Calculated properties

Within r²SCAN+rVV10, a gain peak (mostly the twist of CH2 bonded to two C) in the infrared difference spectrum (after less before, reacting groups only, field normal to the surface, 20 cm-1 line width) of the step Si-H* + Ru(EtCp)(dmpd) → Si-Ru(EtCp)* + Hdmpd (dmpd = 2,4-dimethylpentadienyl) on Si(100)-(2×1), with one H on each dimer atom (1.2 nm² cell) (remark: not checked against measurements; the product may have lower forms) is found to have an infrared intensity per cell of a single line as high as the gain peak of 2.1 km/mol.